First-principles data

With PET-OMat-S (machine-learned potential), we obtain for tetragonal Sc₂HfAlC (P4/mmm) a cell volume per atom of 18 A^3/atom.
Calculations on orthorhombic K₃RbF₈ (Immm) with PET-MAD-S 1.6 (machine-learned potential) yield a cell volume per atom of 17 A^3/atom.
Calculations on NbPt (P2/m) with AM05 yield a cell volume per atom of 16 A^3/atom.
Calculations on trigonal Ca₂Al₂Se₅ (P3̄m1) with r²SCAN+D3(BJ) yield a cell volume per atom of 26 A^3/atom.
Calculations on ErPtSb (F-43m) with GGA-PBEsol yield a cell volume per atom of 23 A^3/atom.
With rMS-RPBEl, we obtain for hexagonal Ta₄TiVN₆ (P6̄) a cell volume per atom of 11 A^3/atom.
With r²SCAN+D3(BJ), we obtain for monoclinic hafnium disulfide (HfS₂) (C2/m) a cell volume per atom of 23 A^3/atom.
Calculations on trigonal W₂Si (P3̄m1) with GGA-PBEsol yield a cell volume per atom of 15 A^3/atom.